{"formula": "amorphous InGaZnO4 with a low mass density of 5.53 g cm⁻³", "case": "Ga atom (bonded to 4 O; 3.74 Å from the defect) at interstitial H (charge -1; as a hydroxyl; nearest metals In at 2.6 Å, In at 2.7 Å, In at 2.9 Å, Ga at 3.1 Å and In at 3.3 Å)", "xc": "HSE06 on r2SCAN geometries", "remark": "such values missed their lab check; a learned potential made the glass; metals trap two of the electrons, and in HSE06 such forms are almost never as stable as charge +1", "quadrupole coupling C_Q of ⁷¹Ga [MHz]": -24.1}